previously adsorbate-free (-111) face of monoclinic-phase ZrO2 in which 5.3 oxygen atoms per nm² have been exchanged for sulfur, 1.33 nm² supercell / r²SCAN+rVV10 / change in vacuum level on surface modification, aligned to the potential in the slab interior: 1.39 eV
hydroxylated MgO(111) (13.1 bridging OH/nm²) after OH → Cl exchange at 3.3 sites per nm², 0.92 nm² supercell / RPBE//r²SCAN+rVV10 / change in vacuum level on surface modification, aligned to the potential in the slab interior: 2.19 eV
reconstructed fluorinated (010) surface of β-Ga2O3, with F in terminal and bridging sites, following adsorption of 0.7 HF per nm², 1.37 nm² supercell / HSE06//r²SCAN+rVV10 (remark: a rebuilt layer, which a real surface needn't reach) / change in vacuum level on surface modification, aligned to the potential in the slab interior: -0.08 eV
hydroxylated wurtzite ZnO(0001) with 5.6 bridging OH per nm², after adsorbing 0.9 HF per nm², 1.08 nm² supercell / r²SCAN+rVV10 (remark: a rebuilt layer, which a real surface needn't reach; the polar slab has an unscreened field) / change in vacuum level on surface modification, aligned to the potential in the slab interior: 0.98 eV